Compound & Space group & System & Method & Conduction band minimum below the vacuum level [eV] \\
\hline
Hf$_{2}$ZrS$_{3}$Se$_{3}$ & P31m & freestanding sheet, 3L & optB86b-vdW & 5.27 \\
KZrSe$_{2}$F(010) surface & P2$_{1}$/m & slab thickness = 7.7 Å & DFT (r2SCAN) & 3.26 \\
LiCaAs(001) surface & Pnma & slab thickness = 15.7 Å & hybrid DFT (HSE06) & 1.60 \\
CaScAuTe$_{3}$(110) surface & P2$_{1}$/m & slab thickness = 10.9 Å & DFT (r2SCAN) & 3.70 \\
MgHgS$_{2}$(010) surface & Cm & slab thickness = 10.3 Å & SCAN & 4.25 \\
Ga$_{2}$Al$_{2}$NP$_{3}$(11-20) surface & P3m1 & slab thickness = 7.3 Å & hybrid DFT (HSE06) & 3.53 \\
Cu$_{2}$MnSiS$_{4}$(100) surface & I-42m & slab thickness = 5.3 Å & HISS & 3.02 \\
SrMgSn(001) surface & Pnma & slab thickness = 4.4 Å & DFT-PBEsol & 2.15 \\